DFT results

bare Rh(111), band of the C-C stretch of CH bonded to two C and Rh (mixed with the bend of CH bonded to two C and Rh; the higher in wavenumber of 2 such; 2 modes per cell) at the reacting site before the step C5H5* + H* → CpH (earlier: CpH dissociates at a bond to H), 1.0 nm² cell by PBEsol (remark: such values missed their lab check in r2SCAN+rVV10) -> harmonic vibrational frequency (intensity-weighted average) 1273 cm-1
Ag diffusion along the Cu(111)/Ta-terminated WC-type TaN(0001) coincidence interface, 4:3 coincidence cell, rotation angle 30°, TaN strained by -0.6% and -0.6% by PBEsol (remark: the same calculation in r2SCAN missed its lab check; an idealized interface) -> Arrhenius activation energy for diffusion along [-101], including any point-defect formation term 1.22 eV, Arrhenius activation energy for diffusion along [1-21], including any point-defect formation term 1.22 eV, activation energy in the easiest direction minus the bulk value -0.70 eV, lowest grain-boundary diffusion activation energy relative to bulk, including the segregation energy -0.73 eV
monoclinic HfO₂ (P2₁/c), interstitial iron (Feᵢ), spin magnetic moments of 3 and 2 μB in charge states +1 and 0, respectively by DD-r2SCAN (remark: one vibration describes it poorly; such values missed their lab check) -> Huang–Rhys factor in charge state +1, starting from the geometry of charge state 0 62, effective vibrational quantum ħΩ at charge +1 along the generalized coordinate Q between charge states +1 and 0 14 meV, effective vibrational quantum ħΩ at charge 0 along the generalized coordinate Q between charge states +1 and 0 17 meV
bare rutile-type SnO₂(110), gain peak (mostly the Mo-O stretch of O bonded to Mo) in the infrared difference spectrum (after less before, reacting groups only, field normal to the surface, 20 cm-1 line width) of the step MoO2Cl2 → MoO2Cl* + Cl*, A_cell = 1.3 nm² by r2SCAN+rVV10 (remark: not checked against measurements; the product may have lower forms) -> height-matched single-line IR intensity gained per simulation cell 81 km/mol
W monomer on Ta(110) with a quarter of the first-layer atoms replaced by Ge by PBEsol (remark: not checked against measurements; the adatom is metastable, as it's lower once it enters or rearranges the surface; it may sink or react before it hops; probably depends on the cell's size; the clean slab's structure differs between functionals; the added element's arrangement is assumed) -> minimum activation energy for surface diffusion by hopping 1.663 eV
cubic Sc2O3 (Ia-3), interstitial Zr, in the lowest form on its migration path by HSE06 (remark: not checked against measurements) -> V_rel (q = +4, EF = VBM) 16.6 Å³, trace of the relaxation volume tensor for q = +4, EF at the CBM 21.8 Å³
zinc-blende GeSi (F-43m), Co on Ge's site, ordered model, neutral, 1 unpaired electron, 1e20 defects/cm³ by PBEsol (partly with r2SCAN force constants) + T-matrix and Boltzmann transport (remark: the same calculation in r2SCAN missed its lab check; leaves out scattering by the defect's spin or reorientation; rough, as its electronic state depends on the k-points; the real, disordered material conducts heat much less well) -> avg. phonon-defect scattering rate (ΔIFC only, f = 0.5 THz) 0.27 ns⁻¹, avg. phonon-defect scattering rate (ΔIFC only, f = 1 THz) 8.0 ns⁻¹, avg. phonon-defect scattering rate (ΔIFC only, f = 1.5 THz) 210 ns⁻¹, avg. phonon-defect scattering rate (ΔIFC only, f = 2 THz) 90 ns⁻¹, avg. phonon-defect scattering rate (ΔIFC only, f = 3 THz) 83 ns⁻¹, avg. phonon-defect scattering rate (ΔIFC only, f = 4 THz) 73 ns⁻¹
free-standing (001) slab of monoclinic (P21/c) ZrO₂ with 6 cation layers, 2×1 cell, bare, 1 Zn_Zr + 1 V_O per 54 Å² cell, dopants in the second cation layer by r2SCAN+rVV10 (remark: not checked against measurements) -> energy of solution with wurtzite ZnO as reactant and monoclinic ZrO₂ as product 1.049 eV per Zn, doping-induced change in the vacuum level difference (dopant-side surface minus opposite surface) -0.11 eV
α-Al2O3 (R-3c), C on O's site next to C on O's site, charge +1, spin 1/2, about C1 symmetry, nucleus: Al with 5 O at 1.86 to 1.97 Å and 1 C at 2.04 Å, 2.78 Å from the atom with the most spin by DD-PBE0 on HSE06 geometries -> N↑ − N↓ in the atom's Voronoi cell 0.046 electrons
InP (F-43m), ordered alloy formed by replacing 1 out of every 8 P atoms with Si, F-43m In₈P₇Si cell, zero net charge, (111)[11-2] shear deformation with all other strains free to relax by r2SCAN (remark: not checked against measurements; earlier instabilities weren't tested) -> ideal shear strength (ISS) taken as the first peak in true stress 4.45 GPa, engineering shear strain γm corresponding to the stress maximum 38.5 %, change in ideal shear strength relative to the pure host -6.4 %
a C vacancy near the interface of SiO2 on the polar faces of 4H-SiC (model 3), 3.2 Å into the 4H-SiC from interface 2, the C face, (000-1), of 4H-SiC against SiO2, at a site bonded to 4 Si by HSE06 (remark: one site in one model) -> total spin magnetic moment (q = +1) 1 μ_B, nearest Si–Si spacing across the vacancy for q = +1 2.81 Å, max. Hirshfeld spin per atom (Si, q = +1) 0.16 μ_B
clean Mo(110) surface, C atom (bonded to 3 H and N; one of 6 alike) of intact adsorbed ZrCp(NMe2)3, θ = 0.89 nm⁻² by PBEsol ΔSCF on r2SCAN+rVV10 geometries (remark: not checked against measurements) -> C 1s binding energy plus the adsorbate-free surface's work function, minus the 1s binding energy of C bonded to 3 H and N in gas-phase ZrCp(NMe2)3 -0.52 eV
α-cristobalite SiO₂(101) surface with 4.9 single silanol groups per nm², C atom (in C3H9ClSbSiTe; bonded to 3 H and Si; one of 3 alike) of the adsorbed product of the step O-SbCl2* + Te(SiMe3)2 → O-SbCl(Te(SiMe3))* + SiMe3Cl (earlier: SbCl3 binds at O-H and loses Cl as HCl), θ = 0.61 nm⁻² by r2SCAN+rVV10 (remark: the product may have lower forms) -> C–H bond length 1.09 Å, C–Si bond length 1.86 Å, height h above the top non-H atom of the adsorbate-free slab 4.3 Å
a single P adatom on Au(111) by r2SCAN+rVV10 (remark: not checked against measurements) -> ΔE_ads from the free atom (negative = exothermic) -3.736 eV
wurtzite AlN, lithium–lithium complex (Li_Al–Li_Al), charge -1, spin 1/2, about C1 symmetry, nucleus: N with 4 Al at 1.88 to 1.90 Å, 3.48 Å from the atom with the most spin by HSE06 (remark: the ground state is unsure) -> ¹⁴N HFC principal value Aii (lowest in magnitude) 3.59 MHz, intermediate-magnitude principal value of the ¹⁴N hyperfine tensor 3.61 MHz, principal ¹⁴N hyperfine coupling constant of largest magnitude 7.42 MHz, core contribution to A_iso(¹⁴N) -1.08 MHz
adsorbed N atom on the Ru(10-11) surface, N areal density 1.5 nm⁻², minimum-energy site by r2SCAN+rVV10 on rescaled rev-vdW-DF2 geometries (remark: the same calculation in rev-vdW-DF2 missed its lab check on pure metals) -> adsorption energy of N relative to gas-phase NH₃ − 3/2 H₂ (negative = exothermic) -0.30 eV
an O vacancy in amorphous In-W oxide (In:W = 14:1), mean over sites by HSE06 + transition-state theory with r2SCAN prefactors (remark: a learned potential made the glass; not checked against measurements; leaves out hops that are too fast for the theory, which lowers the mean) -> log10 of the vacancy hop rate (s⁻¹), lowest-barrier hop, charge state +2, 100 °C 4.5, log10 of the vacancy hop rate (s⁻¹), lowest-barrier hop, charge state +2, 250 °C 6.8, log10 of the vacancy hop rate (s⁻¹), lowest-barrier hop, charge state +2, 400 °C 8.2
an N dangling bond (backed by three Ga) with Se in place of the N near the interface of Al2SiO5 on GaN(0001), 1.2 Å into the GaN from interface 2, the N face, (000-1), of GaN against Al2SiO5 by HSE06 (remark: one site in one model; includes a wider rearrangement of the stack; not checked against measurements) -> passivation reaction energy (negative if exothermic) exchanging atoms with trigonal Se and N2 molecules (Fermi level at mid-gap of GaN) -1.33 eV
a shorted capacitor of polar (Pca21) Hf0.5Zr0.5O2 (001) between Si-ended CoSi2(001) electrodes, 8 cation planes thick, ordered alloy, fluorite-type CoSi2 strained to fit the film, abrupt single-domain model, polarization counted from cubic fluorite, with 1/2 O added and 1/2 H added for each outermost cation at its top interface by r2SCAN+rVV10 (remark: not checked against measurements; the electrode is strained by up to 5.1%; an electrode reconstructed; electrons in the film probably pin an interface's barrier) -> change in mean electron barrier of both interfaces on polarization reversal (Pup − P_down) -1.13 eV
amorphous Ga2O3, O atom (bonded to 3 Ga; 2.92 Å from the defect) at an O vacancy (charge 0; the missing O was bonded to 3 Ga; nearest metals Ga at 1.5 Å, Ga at 1.6 Å, Ga at 2.1 Å, Ga at 3.2 Å and Ga at 3.4 Å) by r2SCAN (remark: not checked against measurements; a learned potential made the glass; with the core hole its sign may differ) -> initial-state chemical shift of the O 1s binding energy from its mean in the defect-free film -0.64 eV, initial-state O 1s core-level binding energy shift relative to the same atom in the defect-free structure -0.21 eV
bare Cu(100), intact adsorbed AsH3, coverage 0.99 per nm² by r2SCAN on r2SCAN+rVV10 geometries -> work function after adsorption 3.99 eV
monoclinic ZrO₂, magnesium–magnesium complex (Mg_Zr–Mg_Zr), charge -2, atom: Mg with 7 O at 2.03 to 2.34 Å, part of the defect by PBEsol ΔSCF on r2SCAN geometries (remark: such values missed their lab check, which had only other elements; the frozen core may make Mg's shifts 10 to 20% too large) -> Mg 2p binding energy minus that of magnesium substituting for zirconium in charge state -2 0.17 eV
hydrolysis of the Ge–Si bond in the SiGe cluster model GeH₂F-SiH₃ by H2O in aqueous solution, in neat water with 3 additional explicit waters, direct route without adduct formation by ωB97M-V/SMD//B3LYP-D4 (remark: this method missed its lab check; ωB97M-V's barriers for Ge and SiGe are far above those from measured etch rates) -> ΔG‡ at 25 °C (maximum rise in G from the reactants or any prior minimum) 166.1 kJ mol⁻¹, log10 of the Eyring rate constant per bond (s⁻¹) in pure water at 25 °C -16.3
reaction Ni(CH2CHCH2)(Cp)* → Ni(cyclo[CCHCHCHCH])(CH2CHCH2)* + H* on Ni-terminated δ-Ni2Si(100) (axes b < a < c) precovered with 1.9 CH2CHCH2 per nm², lateral cell area: 1.05 nm² by optB88-vdW//rev-vdW-DF2 (remark: the same calculation in rev-vdW-DF2 missed its lab check on clean surfaces' barriers; the layer rearranges into a higher form than its reference, and a lower one may exist; an adsorbate's ring lies on the surface, and has nearly left its metal; the barrier may be too high, as the path starts above the reactants' lowest state) -> activation energy from the adsorbed reactant 1.25 eV